Ca2ZnO3 (space group Cmc21); the study of doping limits (r2SCAN, against HSE06's band edges); EC − EF at the n-type doping limit 0.24 eV
β-Bi2Ti4O11; the study of doping limits (r2SCAN, against HSE06's band edges); EC − EF at the n-type doping limit 0.60 eV; EF − EV at the p-type doping limit 1.49 eV
ZrP2O6F2 (space group P-3m1); the study of doping limits (r2SCAN+rVV10, against HSE06's band edges); EC − EF at the n-type doping limit 1.17 eV; EF − EV at the p-type doping limit 1.31 eV
Co2Sn3Te3 (space group R-3); the study of doping limits (r2SCAN, against HSE06's band edges); EC − EF at the n-type doping limit -0.058 eV; EF − EV at the p-type doping limit -0.30 eV